First-principles data

According to PET-OMat-S (machine-learned potential), PbZn4S5 [I4/mmm] has a formation energy from the elements of -0.40 eV/atom. At the LAK level, Mg2TiGeO6 [R3] (remark: doubtful: it includes the strain energy of another functional's geometry) shows a formation energy from the elements of -2.85 eV/atom. According to PET-OMAD-S (machine-learned potential), orthorhombic AlB₂N₂P [Imm2] has a formation energy from the elements of -0.75 eV/atom. At the PET-OMat-S (machine-learned potential) level, orthorhombic Ti₂Ta₂Si₃Ge [Pmm2] shows a formation energy from the elements of -0.36 eV/atom. At the DFT (LDA) level, Ba2FeNbO6 [P4/mmm] (started as Amm2) (remark: doubtful: it includes the strain energy of another functional's geometry) shows a formation energy from the elements of -2.97 eV/atom. At the DFT (LDA) level, TaCo2Al [P4/mmm] (remark: doubtful: it includes the strain energy of another functional's geometry) shows a formation energy from the elements of -0.43 eV/atom. According to DFT-PBEsol, rhombohedral Al₅B₂N₇ [R3m] has a formation energy from the elements of -1.18 eV/atom. At the MACE-MPA-0+D3(BJ) (machine-learned potential) level, K3Mo2Cl9 [P63/mmc] shows a formation energy from the elements of -1.58 eV/atom. According to DFT-PBEsol, orthorhombic Cd₃Se₂Te [Immm] has a formation energy from the elements of -0.38 eV/atom. At the DFT (LDA) level, tetragonal RbCuScN₂ [P4̄m2] shows a formation energy from the elements of -0.69 eV/atom. According to PBE+U, monoclinic CoVP₂O₈ [P2₁/m] has a formation energy from the elements of -2.42 eV/atom. At the WC level, rhombohedral B₅AsSb₄ [R3m] shows a formation energy from the elements of 0.31 eV/atom. According to DFT (LDA), monoclinic NiAs₂ [C2/c] has a formation energy from the elements of -0.17 eV/atom. At the DFT-PBE level, tetragonal TbCo₉Si₂ [I4₁/amd] shows a formation energy from the elements of -0.32 eV/atom. At the PET-MAD-S 1.6 (machine-learned potential) level, InGa3Al2N6 [P3m1] shows a formation energy from the elements of -0.85 eV/atom. According to PET-OMat-S (machine-learned potential), orthorhombic Ga₄P₃As [Amm2] has a formation energy from the elements of -0.39 eV/atom. At the MACE-MPA-0 (machine-learned potential) level, GeMoCSn [R3m] (remark: doubtful: it includes the strain energy of another functional's geometry) shows a formation energy from the elements of 0.44 eV/atom. According to DFT-PBE, ScTaO4 [P-4m2] has a formation energy from the elements of -3.05 eV/atom. At the DFT-PBEsol level, orthorhombic YGaAlN₃ [Imm2] (remark: doubtful: it includes the strain energy of another functional's geometry) shows a formation energy from the elements of -1.16 eV/atom. At the DFT (r2SCAN) level, ZnAl [Cmmm] (remark: doubtful: it includes the strain energy of another functional's geometry) shows a formation energy from the elements of 0.11 eV/atom. According to DFT-PBEsol, monoclinic Zr₃Nb₂O₁₀ [C2/m] has a formation energy from the elements of -3.08 eV/atom. At the optB88-vdW level, rhombohedral Nb₄VC₅ [R3̄m] (remark: doubtful: it includes the strain energy of another functional's geometry) shows a formation energy from the elements of -0.62 eV/atom. At the vdW-DF2 level, trigonal W₂Nb₂SeTe₇ [P3m1] (remark: doubtful: it includes the strain energy of another functional's geometry) shows a formation energy from the elements of -0.05 eV/atom. According to DFT (r2SCAN), cubic SrSnTi₂O₆ [Fm3̄m] (remark: doubtful: it includes the strain energy of another functional's geometry) has a formation energy from the elements of -2.93 eV/atom.